First-principles data

compound; space group; case; method; remark; result
erbium-doped Hf0.5Zr0.5O2 in the polar Pca2_1 phase, Er on 18.8% of cation sites with compensating V_O on 4.69% of O sites; -; mechanically free, single Hf13Zr13Er6O61 SQS, monodomain, long axis as 1, polarization as 3, sign of P taken from the fluorite reference; HSE; "not checked against measurements; the polar phase is strongly distorted; a more distorted form of the stress-free polar phase is lower"; "C11 332 GPa; C22 385 GPa; C33 374 GPa; C23 124 GPa; C13 96 GPa; C12 127 GPa"
HI* dissociation to H* and I* on the Al/Rh-terminated RhAl(110) surface; -; -; RPBE//rev-vdW-DF2; the saddle is mainly another motion than the bond's breaking; "E_TS − E_IS, with the adsorbed reactant as initial state 0.03 eV; E_a,app (from the gas-phase reactant) -0.11 eV"
2H-MoS2; P63/mmc; F on S's site; r2SCAN+rVV10 with HSE06 band edges; "a charge may not be stable; this method missed its lab check"; "acceptor level (1-/0) above E_v 1.38 eV; acceptor level (1-/0) below E_c 0.10 eV"
RuAl (CsCl structure) Σ3 (111)[1-10] STGB containing interstitial H; -; segregant areal density 6.49 nm^-2; r²SCAN; -; "shortest H-Ru contact 1.68 Å; shortest H-Al contact 1.91 Å; q_Bader(H solute) -0.52 e; change in grain boundary normal expansion with respect to the clean boundary 0.14 Å"
amorphous mixed oxide of indium, gallium and zinc in the atomic proportions 10:1:1; -; "Ga atom (bonded to 6 O; 2.61 Å from the defect) at interstitial H (charge -1; as a hydroxyl; nearest metals In at 2.6 Å, Ga at 2.6 Å, Ga at 2.8 Å, In at 2.8 Å and In at 3.1 Å)"; HSE06 on r2SCAN geometries; "such values missed their lab check; a learned potential made the glass; it may ionize in a larger cell; metals trap two of the electrons, and in HSE06 such forms are almost never as stable as charge +1; includes a lasting rearrangement of the glass; the sign means little, as η is near 1"; ⁷¹Ga quadrupolar coupling constant C_Q -11.0 MHz
Hf1 O2; Pca21; interstitial As atom (As_i); r2SCAN with HSE06 band edges; a lower state may be missing; "ZPL (h⁺ capture at q = -1) 3.28 eV; d_FC (hole capture, initial charge state -1) 1.35 eV; PL band width W(300 K) for hole capture by the -1 state 0.68 eV"
gaseous SiCl3(NiPr2)⁻; -; doublet, anion of: trichloro(diisopropylamino)silane; ωB97X-D3(BJ); -; ZPE 5.465 eV
amorphous SiO2 with 4.1 OH per nm²; -; "reaction O-H* + RuO4 → O-RuO3(OH)* at a full inhibitor layer of pivalic acid (bound by tBuCOOH + OH* → C5H9O2* + H2O; 2.8 per nm²), 1.45 nm² cell, gas at 10 Pa"; transition-state theory on rev-vdW-DF2//r2SCAN+rVV10; "not checked against measurements; one patch of a glass that a learned potential made; the slab has a lower form; with estimated vibrations"; log10(k/s⁻¹) from the adsorbed state at 250 °C -1.6
Ru; P63/mmc; In substituting for Ru at the I1 intrinsic stacking fault on (0001); r²SCAN; "this method missed its lab check; the reference site may not be converged"; change in fault energy per 1% of sites, estimated for a dilute random solid solution -23.4 mJ/m²
F-43m SiGe containing 2.2×10²⁰ cm⁻³ of In_Ge defects (0.926% of Ge sites); -; ordered alloy, periodically repeated neutral dopants, lattice constants fixed at the undoped r2SCAN values, no SOC; LAK on r2SCAN geometries; not checked against measurements; "doping-induced shift of the lowest VBM-derived level -0.416 eV; spectral weight of the lowest sublevel of the split valence band edge 8 %; ΔE on doping of the 2nd-lowest split VBM level 0.070 eV; spectral weight of the second-lowest VBM-derived level 91 %"
NO adsorbed on bare Ge(100), with buckled dimers (p(2×2)); -; coverage 0.78 per nm², intact; r2SCAN+rVV10; this method missed its lab check; electronic adsorption energy ΔE_ads, exothermic negative -0.84 eV
GaMe3 adsorbed on Si0.5Ge0.5(100), with OH on each dimer's Si and H on its Ge, on alternate sides of the row; -; coverage 0.82 per nm², intact; r2SCAN+rVV10; one random arrangement of the alloy; "surface preparation energy (distortion to the adsorption geometry) 0.09 eV; adsorbate distortion energy 0.12 eV; adsorbate-slab interaction energy, excluding deformation energies -1.23 eV; dispersion component of the adsorption energy from the nonlocal correlation functional -0.32 eV"
amorphous InGaZnO4 of low density (4.75 g/cm³); -; Ga atom (bonded to 4 O at 1.83 to 1.86 Å) (the higher in coupling of 2 such), defect-free, quenched sample 8; LAK on r2SCAN geometries; "such values missed their lab check; a learned potential made the glass"; ⁷¹Ga quadrupolar coupling constant C_Q -7.1 MHz
initially bare TiN(111), ending in Ti, after replacing 6.5 N per nm² by 3 Cl each; -; reaction N(surface) + 3/2 Cl2(g) → 3 Cl(surface) + 1/2 N2(g), 0.93 nm² cell; RPBE//r2SCAN+rVV10; "not checked against measurements; a rebuilt layer, which a real surface needn't reach; its electronic state is in doubt; r2SCAN+rVV10's magnetism here may be an artefact; the slab may be too thin"; average reaction energy from zero to this coverage -3.70 eV
Si(100)-(2×1) with every dimer capped by one OH and one H, the OH groups aligned on one side of the row; -; "surface Si atom (bonded to O and 2 Si, and to O of the adsorbate; 1.4 Å below the adsorbate-free surface's top heavy atom) beside reacted acetic acid (inserted into a surface Si-Si bond), adsorption density 0.85 nm⁻²"; r2SCAN+rVV10; other products may be lower; "interatomic distance between bonded Si and O atoms 1.65 Å; length of the shortest silicon–silicon bond 2.33 Å; Si-Si bond length (max) 2.37 Å; silicon–oxygen bond distance to the adsorbate 1.66 Å"
Si2 Ta1; P6222; tantalum atoms randomly occupying silicon lattice sites, 12.2 defects per 100 lattice sites, i.e. 18% of the Si sublattice; GGA-PBEsol; -; Fermi-level DOS per atom 0.41 states/(eV atom)
the gas-phase dissociative electron attachment e⁻ + AlMe2(OtBu) → AlMe2⁻ + OtBu; -; -; B2GP-PLYP-D3(BJ)//ωB97X-D3(BJ); not checked against measurements; thermodynamic threshold energy at 0 K 4.32 eV
gas-phase dissociation SiMe(OH)3⁺ → SiMe(OH)2 + OH⁺; -; -; ωB97M-V//ωB97X-D3(BJ); not checked against measurements; ΔE_diss(0 K) 8.90 eV
wurtzite Al0.67Sc0.33N with B on 8.33% of the cation sites; -; (0001) film at 0% biaxial strain, one quasi-random Al28Sc16B4N48 cell; LDA; not checked against measurements; "lattice constant a 3.229 Å; unit-cell parameter c 4.835 Å"
P21/c monoclinic HfO2 with 6.25% Al and 3.12% Ce cation-site substitution and 1.56% compensating O-site vacancies; -; σ = 0, single SQS configuration, Hf29Al2CeO63; r2SCAN+rVV10; -; "effective CN of Al 5.2; average bond distance of Al to its bonded neighbors 1.932 Å; effective CN of Hf 6.6; average bond distance of Hf to its bonded neighbors 2.121 Å; effective CN of Ce 6.5; average bond distance of Ce to its bonded neighbors 2.248 Å"
one F atom replacing one O atom in amorphous In-Ga oxide (In:Ga atomic ratio 1:1); -; mean over sites, Fermi level at the conduction band minimum, against ½F2 and ½O2; HSE; "a learned potential made the glass; not checked against measurements; some sites trap no further electrons; some of its traps are shallow in r2SCAN, and may ionise in a larger cell"; formation energy of the defect in the -1 charge state 0.87 eV
wurtzite-type AlN containing Zr at 6.25% of cation sites and charge-balancing cation vacancies at 2.08% of cation sites; -; (0001) growth plane, -1% biaxial strain, disorder represented by a single quasi-random Al44Zr3N48 supercell; r2SCAN+rVV10; -; "effective CN of Al 4.0; average bond distance of Al to its bonded neighbors 1.883 Å; effective CN of Zr 3.9; average bond distance of Zr to its bonded neighbors 2.044 Å; effective CN of N 3.9; average bond distance of N to its bonded neighbors 1.889 Å"
F-43m SiGe containing 7.3×10²⁰ cm⁻³ of Al_Ge defects (3.12% of Ge sites); -; ordered alloy, periodically repeated neutral dopants, lattice constants fixed at the undoped r2SCAN values, no SOC; LAK on r2SCAN geometries; the same calculation in HSE06 missed its lab check; "optical m* (undoped host, RBA, same hole density p) 0.334 m0; ħω_p (unscreened, undoped host in the RBA, equal hole density) 1.74 eV"
the reaction Al(C2H5)2Cl* → Al(C2H5)2* + Cl* on Al/Ir-terminated IrAl(110); -; -; rev-vdW-DF2; -; "Al-Cl bond length in the transition state (breaking bond) 2.76 Å; TS imaginary mode frequency with a frozen slab (absolute value) 76 cm-1; net Bader charge of the adsorbate at the transition state 0.35 e; ZPE difference between transition state and initial state -0.02 eV"